DFT results

Within r²SCAN+rVV10//rev-vdW-DF2, the reaction Si2H6* + F* → SiH3SiH2* + HF* on Mo(110) precovered with 10.7 F per nm² (1.12 nm² cell) (remark: the same calculation in rev-vdW-DF2 missed its lab check on clean surfaces' barriers; an adsorbed state may be short-lived; the layer rearranges into a higher form than its reference, and a lower one may exist; the layer has a lower arrangement that the search missed) is found to have an E_a of the reverse step, with the products adsorbed apart as the reference of 1.77 eV.